With r²SCAN, we obtain for the (001) face of VPd$_{2}$ in Immm a work function of 4.67 eV.
Calculations on the (010) face of Fe$_{8}$Co$_{2}$Ga in C2/m with r²SCAN yield a work function of 3.83 eV.
With r²SCAN, we obtain for the (110) face of HfCuGeAs in P4/nmm a work function of 4.27 eV.
With r²SCAN, we obtain for the (10-12) face of Zr$_{10}$Ga$_{3}$Sb$_{3}$ in P-62m a work function of 3.91 eV.
Calculations on the (21-30) surface of C14 VBe2 in P63/mmc with r²SCAN yield a work function of 4.26 eV.
Calculations on the (011) face of ZrFe$_{6}$Ga$_{6}$ in Immm with r²SCAN yield a work function of 4.22 eV.
With r²SCAN, we obtain for the (310) face of Ca$_{3}$Hg$_{2}$ in P4/mbm a work function of 3.06 eV.
With r²SCAN, we obtain for the (110) surface of Zr3Ga5 in Cmcm a work function of 4.18 eV.
Calculations on the (105) surface of PrRh2Si2 in I4/mmm with r²SCAN yield a work function of 3.70 eV.
With r²SCAN, we obtain for the (111) surface of B2 MnNi in Pm-3m a work function of 4.01 eV.
Calculations on the (10-10) face of CaHg$_{3}$ in P6$_{3}$/mmc with r²SCAN yield a work function of 3.79 eV.
With r²SCAN, we obtain for the (10-10) face of ZnSc$_{3}$N$_{2}$ in P6$_{3}$/mmc a work function of 2.96 eV.